At the RPBE on r2SCAN geometries level, La on Ti's site in Ti2N (space group P42/mnm) (rich limits set by the pure elements or spontaneous vacancies, ignoring other compounds) (remark: not checked against measurements) shows a solution energy of La under Ti-rich conditions, relative to bulk La of 4.01 eV and a solution energy of La under N-rich conditions, relative to bulk La of 2.24 eV.

At the r2SCAN+rVV10 level, layered hexagonal AlN doped with 8.33 cat% Y, held flat (ε_xx = ε_yy = -2% referred to the wurtzite phase's (0001) plane, one SQS realization, Al44Y4N48) shows an effective coordination number of Al of 3.2, an average first-shell bond length of Al of 1.783 Å, an effective coordination number of Y of 4.1, an average first-shell bond length of Y of 2.115 Å, an effective coordination number of N of 3.1 and an average first-shell bond length of N of 1.786 Å.

According to rev-vdW-DF2, an ordered monolayer of the phosphonic acid C6H2F5O3P (R-PO(OH)2 → RPO3H* + H*, R = pentafluorophenyl, H* on a surface anion) on bare AlN(10-10) (4.32 molecules per nm², 2 per cell) (remark: protons moved, so the layer isn't quite the equation's product; the molecules pull a cation off the surface, and may etch it) has an average number of bonds between adsorbate and surface, N_b of 3 per molecule and an average O(molecule)–Al(surface) bond distance of 1.84 Å.

At the rev-vdW-DF2//r2SCAN+rVV10 level, initially bare rutile SnO2(110), after replacing 3.1 O per nm² by 2 Br each (1.29 nm² cell) (remark: sensitive to the slab's thickness) shows a modification-induced vacuum level shift, measured against the potential deep inside the slab of -0.03 eV.